Calculated properties

| Crystal | Space group | Functional | Remark | Energy of mixing ΔE_mix (reference states: AlIn₂N₂P and AlIn₂N₂Sb, both in space group Imm2) [meV per atom] |
|---|---|---|---|---|
| Al₂In₄N₄PSb | Cm | DFT-LDA | doubtful: it includes the strain energy of another functional's geometry | 18.52 |